{"compound": "LiAgAl2Te2Se2", "space_group": "C2, #5", "method": "BEEF-vdW", "V/N [A^3/atom]": 27.7}
{"compound": "ZnBeSe2", "space_group": "I-42d, #122", "system": "+1.5% shear strain between [110] and [001]", "method": "HSE06", "computed band gap [eV]": 3.56}
{"compound": "MgScV2N", "space_group": "P4/mmm, #123", "method": "LDA", "formation energy [eV/atom]": -0.65}
{"compound": "Cd2Hg2Se3Te", "space_group": "R3m", "method": "r2SCAN", "computed band gap [eV]": 0.00}